First-principles data

- cubic AlAg2Ti (space group Fm-3m): PBEsol+DMFT largest lasting moment of a d shell in the paramagnet 0.299 μB, largest instantaneous moment of a d shell 1.717 μB, mass enhancement of the quasiparticles 1.269
- tetragonal Ti2LaSi2C (space group P4/mmm): PBEsol+DMFT largest lasting moment of a d shell in the paramagnet 0.123 μB, largest instantaneous moment of a d shell 1.551 μB, mass enhancement of the quasiparticles 1.108
- hexagonal vanadium diselenide (space group P6_3/mmc), on the lattice of VS2: PBEsol+DMFT largest lasting moment of a d shell in the paramagnet 0.477 μB, largest instantaneous moment of a d shell 1.844 μB, mass enhancement of the quasiparticles 1.478
- tetragonal Nb2S (space group P4/nmm), +3% uniaxial strain along [110], other dimensions held: PBEsol+DMFT largest lasting moment of a d shell in the paramagnet 0.121 μB, largest instantaneous moment of a d shell 1.712 μB, mass enhancement of the quasiparticles 1.116
- Ru2AlSi (space group Fm-3m), -0.5% uniaxial strain along [110]: PBEsol+DMFT largest lasting moment of a d shell in the paramagnet 0.056 μB, largest instantaneous moment of a d shell 1.375 μB, mass enhancement of the quasiparticles 1.120
- monoclinic Pt2Fe (space group C2/m): PBEsol+DMFT largest lasting moment of a d shell in the paramagnet 2.584 μB, largest instantaneous moment of a d shell 2.818 μB
- cubic AlPd2V (space group Fm-3m): PBEsol+DMFT (remark: not the ground state) largest lasting moment of a d shell in the paramagnet 2.392 μB, largest instantaneous moment of a d shell 2.838 μB
- orthorhombic TaTiSi4 (space group F222): PBEsol+DMFT largest lasting moment of a d shell in the paramagnet 0.043 μB, largest instantaneous moment of a d shell 1.626 μB, mass enhancement of the quasiparticles 1.046
- orthorhombic HfTiCrN3 (space group Imm2): PBEsol+DMFT largest lasting moment of a d shell in the paramagnet 2.197 μB, largest instantaneous moment of a d shell 2.666 μB
- monoclinic AlRhBr6 (space group C2): PBEsol+DMFT largest lasting moment of a d shell in the paramagnet 0.000 μB, largest instantaneous moment of a d shell 1.125 μB
- HfMoSn2S8 (space group C2/m), +0.75% biaxial strain in the (010) plane: PBEsol+DMFT largest lasting moment of a d shell in the paramagnet 1.212 μB, largest instantaneous moment of a d shell 2.057 μB
- hexagonal VKCl3 (space group P6_3/mmc): PBEsol+DMFT (remark: not the ground state) largest lasting moment of a d shell in the paramagnet 2.946 μB, largest instantaneous moment of a d shell 3.024 μB
- L21 AlCo2Mn, -0.8% biaxial strain in the (001) plane: PBEsol+DMFT largest lasting moment of a d shell in the paramagnet 3.203 μB, largest instantaneous moment of a d shell 3.433 μB
- trigonal Ga2CrS4 (space group P-3m1), +1.5% biaxial strain in the (0001) plane: PBEsol+DMFT largest lasting moment of a d shell in the paramagnet 3.893 μB, largest instantaneous moment of a d shell 4.015 μB
- tetragonal Au2Nb3 (space group I4/mmm): PBEsol+DMFT largest lasting moment of a d shell in the paramagnet 0.096 μB, largest instantaneous moment of a d shell 1.760 μB, mass enhancement of the quasiparticles 1.103
- trigonal PdKO6Br (space group P312): PBEsol+DMFT largest lasting moment of a d shell in the paramagnet 0.026 μB, largest instantaneous moment of a d shell 1.121 μB